[SevenNet-l3i5 (machine-learned potential)] YPdGa6 (P4/mmm, #123): lowest zone-center optical phonon frequency (negative if imaginary) = -55.19 cm⁻¹
[PET-OMat-S (machine-learned potential)] InSH (P-6m2): volume per atom = 14.9 Å^3/atom